Calculated properties

formula & space group & system & theory & calculated E$_{gap}$ [eV] \\
\hline
Nd$_2$CuO$_4$ & I4/mmm & under 1.5 GPa & r2SCAN-L & 0.00 \\